LDA gives Pb replacing Al (Pb_Al) in AlVC2 (R3m, No. 160) (1 in 7) (remark: doubtful: it includes the strain energy of another functional's geometry) an energy of substitution of 3.1 eV.
PBE+D3(BJ) predicts that a sheet of HfZr3S8 (P-3m1) (1 layer) has an energy of cleavage of 0.4 J m-2.